DFT results

Compound  Space group  Theory  Re(ε) at 633 nm  Imaginary part of the dielectric function at 633 nm
BaNd2Mn2O7  I4/mmm  r2SCAN+U  1.6  2.7
Y2NS  R3m  r²SCAN  6.7  6.9
TaHfSe4  C2/m  r2SCAN+rVV10  3.1  11
AuPd6H3  P1  r²SCAN  -8.5  18
Ga4Au3CuSr2  P-4m2  r²SCAN  -13  19
SnAg2Ca2  C2/c  r²SCAN  -7.1  19
Ir3La8PTe4  R-3m  r2SCAN+rVV10  14  4.5
AgIrBaGe  P4/nmm  r²SCAN  -1.3  15
IrNi2Mo  Pnma  r²SCAN  11  46
SrRh4Sb2  P42/mnm  r²SCAN  -7.7  25
MgIr2Ga  P4/mmm  r²SCAN  2.6  12
CuAgGeF6  P-31c  r²SCAN  2.5  0.25